First-principles data

formula	space group	case	theory	remark	mean electron mass [m_e]
HfZr2S5Te	P1	(001) biaxial strain, ε = -1%	HSE06+D3	doubtful	0.55
trifluorophosphine	Ama2	pressure: 2 GPa	r2SCAN+D3(BJ)	doubtful	2.28